At the HSE level, Ir6NbW [P-6m2] (remark: without LO-TO splitting) shows an ω_max(Γ) of 218 cm⁻¹.

According to GGA-PBEsol, RbLiS [P4/nmm] (remark: without LO-TO splitting) has an ω_max(Γ) of 394 cm⁻¹.

According to r²SCAN+D3(BJ), ordered Hf0.5Zr0.5SeTe [C2/m] ((100)-plane biaxial strain: -1.6%) (remark: without LO-TO splitting) has an ω_max(Γ) of 237 cm⁻¹.

At the GGA-PBEsol level, ordered Ga0.25Al0.75Sb [R3m] (remark: without LO-TO splitting) shows an ω_max(Γ) of 324 cm⁻¹.

According to PET-OMAD-S (machine-learned potential), ordered InP0.5As0.5 [C2/m] (remark: without LO-TO splitting) has an ω_max(Γ) of 429 cm⁻¹.

At the GGA-PBEsol level, AlMo4NbPt2 [P-4m2] (remark: without LO-TO splitting) shows an ω_max(Γ) of 481 cm⁻¹.

According to PET-OMAD-S (machine-learned potential), BiCu3S4 [P-43m] (remark: without LO-TO splitting) has an ω_max(Γ) of 289 cm⁻¹.

At the r²SCAN level, Hf3InZn2 [P4/mmm] (uniaxial [001] strain of -0.5%) (remark: without LO-TO splitting) shows an ω_max(Γ) of 185 cm⁻¹.